{"compound": "InGaAl4N6", "space_group": "No. 8", "method": "PET-OMat-S (machine-learned potential)", "ΔEf [eV/atom]": -1.0}
{"compound": "ZrSn2C3", "space_group": "No. 44", "method": "DFT (r2SCAN)", "ΔEf [eV/atom]": 0.4}
{"compound": "Ti3TaN", "space_group": "No. 221", "method": "hybrid DFT (HSE06)", "remark": "doubtful: it includes the strain energy of another functional's geometry", "ΔEf [eV/atom]": -0.8}
{"compound": "MgY3GaSi", "space_group": "No. 139", "method": "PET-OMAD-S (machine-learned potential)", "ΔEf [eV/atom]": -0.5}
{"compound": "W2Nb3C5", "space_group": "P-6m2", "method": "OFR2", "remark": "doubtful: it includes the strain energy of another functional's geometry", "ΔEf [eV/atom]": -0.3}
{"compound": "Ba2EuCaMg2", "space_group": "I4/mmm", "method": "DFT (r2SCAN)", "remark": "not the ground state", "ΔEf [eV/atom]": 0.0}
{"compound": "Y2SiSe", "space_group": "P4/mmm", "method": "DFT (r2SCAN)", "ΔEf [eV/atom]": -1.5}
{"compound": "Cd3MgSSe3", "space_group": "Pm", "method": "hybrid DFT (HSE06)", "ΔEf [eV/atom]": -0.9}
{"compound": "WTi2S2Se4", "space_group": "Cm", "method": "DFT (LDA)", "remark": "doubtful: it includes the strain energy of another functional's geometry", "ΔEf [eV/atom]": -1.0}
{"compound": "La4TeSe3At4", "space_group": "No. 8", "method": "r2SCAN+D4", "ΔEf [eV/atom]": -2.0}
{"compound": "LiCuSi4P6", "space_group": "Cm", "method": "r2SCAN+rVV10", "ΔEf [eV/atom]": -0.3}
{"compound": "RhPt2Al4", "space_group": "No. 166", "method": "SevenNet-l3i5 (machine-learned potential)", "ΔEf [eV/atom]": -1.1}
{"compound": "ZrAuCu4", "space_group": "No. 216", "method": "PET-OMat-S (machine-learned potential)", "ΔEf [eV/atom]": -0.3}
{"compound": "CsRbGeBr3Cl", "space_group": "No. 107", "method": "PET-MAD-S 1.6 (machine-learned potential)", "ΔEf [eV/atom]": -1.6}
{"compound": "BiFeO3", "space_group": "R-3c", "method": "BEEF-vdW", "ΔEf [eV/atom]": -1.2}
{"compound": "Na5Al2", "space_group": "No. 166", "method": "BEEF-vdW", "ΔEf [eV/atom]": 0.1}
{"compound": "Nb5W", "space_group": "No. 12", "method": "hybrid DFT (HSE06)", "ΔEf [eV/atom]": 0.0}
{"compound": "TaNb2MoP4", "space_group": "No. 156", "method": "DFT (r2SCAN)", "ΔEf [eV/atom]": -1.0}
{"compound": "Ti3Zn2Cd", "space_group": "No. 65", "method": "MACE-MPA-0 (machine-learned potential)", "ΔEf [eV/atom]": -0.1}
{"compound": "RbKO6", "space_group": "No. 12", "method": "DFT (LDA)", "ΔEf [eV/atom]": -0.8}
{"compound": "K3Ag3P2", "space_group": "No. 166", "method": "GAM", "remark": "doubtful: it includes the strain energy of another functional's geometry", "ΔEf [eV/atom]": -0.2}
{"compound": "VZrCN", "space_group": "No. 166", "method": "DFT (r2SCAN)", "ΔEf [eV/atom]": -1.1}
{"compound": "α-cristobalite-like CO2", "space_group": "P41212", "method": "TM", "ΔEf [eV/atom]": -0.9}
{"compound": "BaYAgSe3", "space_group": "No. 63", "method": "WC", "ΔEf [eV/atom]": -1.7}
{"compound": "K2NaAuO", "space_group": "No. 123", "method": "DFT-PBEsol", "ΔEf [eV/atom]": -0.7}
{"compound": "Sr2NiI6", "space_group": "C2/m", "method": "rVV10", "ΔEf [eV/atom]": -1.5}
{"compound": "MnReAl10", "space_group": "No. 44", "method": "AM05", "ΔEf [eV/atom]": -0.2}
{"compound": "Zr5ScRu2Pt4", "space_group": "No. 107", "method": "rev-vdW-DF2", "remark": "doubtful: it includes the strain energy of another functional's geometry", "ΔEf [eV/atom]": -0.9}
{"compound": "Zr2Co2Au", "space_group": "No. 71", "method": "DFT-PBEsol", "ΔEf [eV/atom]": -0.4}
{"compound": "Y2Lu2O", "space_group": "No. 123", "method": "hybrid DFT (HSE06)", "remark": "doubtful: it includes the strain energy of another functional's geometry", "ΔEf [eV/atom]": -1.0}
{"compound": "CaAg2GaS4", "space_group": "I-42m", "method": "DFT-PBEsol", "ΔEf [eV/atom]": -0.8}
{"compound": "Ga5PAs4", "space_group": "No. 119", "method": "SCAN", "remark": "doubtful: it includes the strain energy of another functional's geometry", "ΔEf [eV/atom]": -0.4}